r2SCAN-D4//ωB97X-D3(BJ) gives gaseous NCl (name: nitrogen monochloride) (remark: not checked against measurements) a vertical IP of 11.22 eV, an adiabatic ionization potential of 11.03 eV and a vertical electron affinity EA_v of 0.36 eV.
ωB97M-V//ωB97X-D3(BJ) gives gaseous Zr(NEt2)4 (name: tetrakis(diethylamido)zirconium) (remark: not checked against measurements) a vertical IP of 7.14 eV and an adiabatic ionization potential of 6.65 eV.
r2SCAN-D4//ωB97X-D3(BJ) predicts that gaseous CrF3 (name: chromium trifluoride) (remark: not checked against measurements) has a vertical IP of 11.05 eV, an adiabatic ionization potential of 10.84 eV, a vertical electron affinity EA_v of 1.07 eV, an AEA of 2.04 eV and a vertical detachment energy (VDE) of the anion of 3.12 eV.
ωB97M-V//ωB97X-D3(BJ) predicts that gaseous TeMe (name: methyltellurium) (remark: not checked against measurements) has a vertical IP of 8.36 eV, an adiabatic ionization potential of 8.37 eV, a vertical electron affinity EA_v of 1.60 eV, an AEA of 1.62 eV and a vertical detachment energy (VDE) of the anion of 1.65 eV.
CCSD(T)//ωB97X-D3(BJ) gives gaseous Bi(NH2)2 (name: diamidobismuth) (remark: not checked against measurements) a vertical IP of 6.85 eV, an adiabatic ionization potential of 6.56 eV, a vertical electron affinity EA_v of 0.62 eV, an AEA of 1.16 eV and a vertical detachment energy (VDE) of the anion of 1.27 eV.
r2SCAN-D4//ωB97X-D3(BJ) predicts that gaseous Te(NH2)(NEtMe) (name: amido(ethylmethylamido)tellurium) (remark: not checked against measurements) has a vertical IP of 7.80 eV, an AEA of 0.59 eV and a vertical detachment energy (VDE) of the anion of 1.57 eV.
ωB97M-V//ωB97X-D3(BJ) gives gaseous AlClI (name: chloroiodoaluminium) (remark: not checked against measurements) a vertical IP of 8.26 eV, a vertical electron affinity EA_v of 1.98 eV, an AEA of 2.61 eV and a vertical detachment energy (VDE) of the anion of 3.02 eV.
B2GP-PLYP-D3(BJ)//ωB97X-D3(BJ) predicts that gaseous Ga(CF3)3 (name: tris(trifluoromethyl)gallium) has a vertical IP of 11.78 eV.
B2GP-PLYP-D3(BJ)//ωB97X-D3(BJ) predicts that gaseous GeMe3(O2CH) (name: (formato)trimethylgermane) (remark: not checked against measurements) has a vertical IP of 10.38 eV and an adiabatic ionization potential of 9.14 eV.
CCSD(T)//ωB97X-D3(BJ) predicts that gaseous SO2H2 (name: dihydridodioxosulfur) has a vertical IP of 12.22 eV.
CCSD(T)//ωB97X-D3(BJ) predicts that gaseous Mo(CO)3 (name: tricarbonylmolybdenum) has a vertical IP of 8.31 eV and an adiabatic ionization potential of 8.09 eV.
PBE0-D3(BJ)//ωB97X-D3(BJ) gives gaseous BMe2(OH2) (name: aquadimethylboron) (remark: not checked against measurements) a vertical IP of 6.06 eV, an adiabatic ionization potential of 4.66 eV, an adiabatic EA (anion relaxes to weakly associated fragments) of 0.37 eV and a VDE of the anion (dissociated into weakly bound fragments) of 0.83 eV.
PBE0-D3(BJ)//ωB97X-D3(BJ) gives gaseous AlMe(SMe) (name: (methanethiolato)(methyl)aluminium) (remark: not checked against measurements) a vertical IP of 7.35 eV, an adiabatic ionization potential of 6.56 eV, a vertical electron affinity EA_v of 0.90 eV, an AEA of 1.29 eV and a vertical detachment energy (VDE) of the anion of 1.57 eV.
B2GP-PLYP-D3(BJ)//ωB97X-D3(BJ) predicts that gaseous SnMe3(NHMe) (name: trimethyl(methylamido)tin) (remark: not checked against measurements) has a vertical IP of 8.11 eV and an adiabatic ionization potential of 7.42 eV.
B2GP-PLYP-D3(BJ)//ωB97X-D3(BJ) predicts that gaseous SiH(NsBu2) (name: (di-sec-butylamido)hydridosilicon) (remark: not checked against measurements) has a vertical IP of 7.97 eV and an adiabatic ionization potential of 7.53 eV.
r2SCAN-D4//ωB97X-D3(BJ) gives gaseous CFI3 (name: fluorotriiodomethane) (remark: this method's mean absolute error is over its lab check's limit) a vertical IP of 8.77 eV.
r2SCAN-D4//ωB97X-D3(BJ) predicts that gaseous TeMe(vinyl) (name: methyl(vinyl)tellurium) (remark: not checked against measurements) has a vertical IP of 7.63 eV and an adiabatic ionization potential of 7.57 eV.
B2GP-PLYP-D3(BJ)//ωB97X-D3(BJ) gives gaseous GeO(OH) (name: hydroxooxogermanium) (remark: not checked against measurements) a vertical IP of 10.53 eV, an adiabatic ionization potential of 9.04 eV, a vertical electron affinity EA_v of 2.96 eV, an AEA of 3.17 eV and a vertical detachment energy (VDE) of the anion of 3.35 eV.
ωB97M-V//ωB97X-D3(BJ) gives gaseous BaMe (name: methylbarium) (remark: not checked against measurements) a vertical IP of 4.57 eV, an adiabatic ionization potential of 4.54 eV, a vertical electron affinity EA_v of 0.77 eV, an AEA of 0.80 eV and a vertical detachment energy (VDE) of the anion of 0.79 eV.
PBE0-D3(BJ)//ωB97X-D3(BJ) predicts that gaseous SeH(OtBu) (name: (tert-butoxo)hydridoselenium) (remark: not checked against measurements) has a vertical IP of 8.72 eV, an AEA of 0.72 eV and a vertical detachment energy (VDE) of the anion of 2.26 eV.
B2GP-PLYP-D3(BJ)//ωB97X-D3(BJ) predicts that gaseous NiCl2(NCMe) (name: (acetonitrile)dichloronickel) (remark: not checked against measurements; an electronic state is unsure) has a vertical IP of 10.10 eV.
PBE0-D3(BJ)//ωB97X-D3(BJ) gives gaseous Si(SiH3)3 (name: tris(silyl)silicon) (remark: not checked against measurements) a vertical IP of 7.85 eV, a vertical electron affinity EA_v of 1.62 eV, an AEA of 2.39 eV and a vertical detachment energy (VDE) of the anion of 3.21 eV.
r2SCAN-D4//ωB97X-D3(BJ) predicts that gaseous ScI (name: scandium monoiodide) (remark: not checked against measurements; a ground state's spin is unsure) has a vertical IP of 6.52 eV and an AEA of 1.10 eV.
r2SCAN-D4//ωB97X-D3(BJ) predicts that gaseous PH2Br (name: bromophosphine) (remark: this method's mean absolute error is over its lab check's limit) has a vertical IP of 9.74 eV.